Calculated properties

Calculations on NiMoN$_2$ in P6$_3$/mmc with r2SCAN yield a magnetization M of 0.00 μ_B/atom. With r2SCAN, we obtain for CaMgFe$_3$Si$_3$N$_8$ in P$\bar{4}$ a formation energy from the elements of -0.82 eV/atom. With r2SCAN, we obtain for a (11$\bar{2}$8) slab of ScHfB$_4$ in P6/mmm an electron work function of 3.81 eV. Calculations on CoNi$_4$Be$_8$ in I4/mmm with r2SCAN yield an average volume per atom of 8.5 Å^3/atom. With r2SCAN, we obtain for Na$_5$Cr$_3$O$_6$ in R$\bar{3}$m (wavelength: 633, thickness: 10) a lowest of the three principal plasma energies of 0.00 eV, a second-largest principal plasma energy ħω_p as a fraction of the largest of 0.99, a transparency bandwidth above the lowest plasmon energy of 1.23 eV, an optical reflectance for 633 nm light of 18 %, a LSPR quality factor −ε′/ε″ (λ = 633 nm) of 0.00 and a lightness L* of 33. Calculations on Hf$_2$TiIr$_3$Zn$_3$ in Cmcm with r2SCAN yield a calculated electronic band gap of 0.00 eV. Calculations on MgTa$_3$N$_4$ in P$\bar{3}$m1 with r2SCAN yield an average volume per atom of 10.4 Å^3/atom. With r2SCAN's bands fitted to HSE06's (with spin-orbit coupling), we obtain for MgTe$_9$ in C2 (temperature: 600, bands: hse06, carriers: holes, doping: 19) an E$_g$ of the adopted band structure in HSE06 with spin-orbit interaction of 0.74 eV. Calculations on the (101) surface of AuSr₂Te in No. 63 with r2SCAN+rVV10 yield an electron work function of 2.66 eV. With r2SCAN, we obtain for Ba$_2$AgCd$_2$V$_3$O$_{12}$ in I4$_1$/acd a formation energy from the elements of -2.39 eV/atom. Calculations on MgWMoN$_4$ in P2/m with r2SCAN yield a modulus of elasticity in shear of 216 GPa and a Young's modulus (Y) of 523 GPa. With r2SCAN+U, we obtain for V$_2$W$_2$O$_{11}$ in C2/m a bulk elastic modulus of 119 GPa.